First-principles data

compound; space group; system; expt.; theory; remark; result
Ti3Al5; C2/m; -; -; r2SCAN; -; incompressibility 118 GPa
Tl4Sr8PdNb10WO40; Pm; -; -; r2SCANh; -; magnetic moment per atom 0.00 μ_B/atom
CaAl2Te4; I422; -; -; r2SCAN; -; enthalpy of formation -0.91 eV atom⁻¹
beryllium sulfide; P2_1; -; BeS (F-43m): formation enthalpy = -55.8 kcal/mol (298 K); r2SCAN; -; enthalpy of formation -1.13 eV atom⁻¹
PdSiB2O6; I-42d; -; -; r2SCAN+rVV10; -; incompressibility 134 GPa
LaZnAsO; Cmcm; -; -; r2SCAN; -; magnetic moment per atom 0.00 μ_B/atom
Sc3PtCuAgSn2Sb; P3m1; -; -; r2SCAN; -; "mass density 7.45 g/cm3; atomization energy per atom 4.52 eV atom⁻¹"
LaPaO4(112) surface; I4_1/amd; -; -; PBEsol; -; surface energy σ 0.72 J/m^2
Cu4S3; P6_3/m; -; -; r2SCAN; -; enthalpy of formation -0.24 eV atom⁻¹
strontium copper titanate; Im-3; -; -; HSE06; -; enthalpy of formation -2.46 eV atom⁻¹
ScInAl2O6; P-3m1; -; -; r2SCAN; -; "shear elastic modulus 101 GPa; Young's modulus E 262 GPa"
LaPa3N4; Cmmm; -; -; r2SCAN; -; "mass density 11.70 g/cm3; ΔE vs. competing phases 55 meV atom⁻¹; atomization energy per atom 6.99 eV atom⁻¹; total density of states (TDOS) at E_F 0.59 per eV per atom"
Li2CuSbS4(213) surface; I-42m; -; -; r2SCAN; may be polar; surface energy σ 0.49 J/m^2
K2Zn21Se22; Pm; -; -; r2SCAN+rVV10; -; enthalpy of formation -0.85 eV atom⁻¹
CdInAlGeN4; Pc; -; -; r2SCAN+rVV10; -; incompressibility 173 GPa
Hg15Se2; P-3m1; -; -; r2SCAN+rVV10; -; magnetic moment per atom 0.00 μ_B/atom
Sr2Ti6O13; C2/m; -; -; r2SCAN+U; -; "largest local moment 0.47 Bohr magnetons; spontaneous magnetization 0.00 T; energy advantage of parallel spin alignment over the best alternative arrangement -59 meV per magnetic atom"
LaBiO2Se; I4_1/amd; -; -; r2SCAN; -; enthalpy of formation -2.22 eV atom⁻¹
Sr5In4; C2/m; -; -; r2SCAN; -; incompressibility 26 GPa
LiNbO3-type zinc metastannate; -; -; -; G0W0@r2SCAN (with r2SCAN's spin-orbit coupling added); -; "calculated G0W0+SOC direct band gap 3.67 eV; calculated difference between the direct and fundamental band gaps (G0W0+SOC) 0.00 eV"
PbBi2CdMn4Al2O16; Pm; -; -; r2SCAN+rVV10; -; "shear elastic modulus 52 GPa; Young's modulus E 135 GPa"
Ta9Nb2Tl; P4/nmm; (001) surface; -; r2SCAN; -; vacuum work function 4.01 eV
W7O16; Imm2; -; -; r2SCAN+U; -; magnetic moment per atom 0.43 μ_B/atom
CsPt2CuSi; I-4m2; -; -; r2SCAN; -; "shear elastic modulus 9 GPa; Young's modulus E 25 GPa"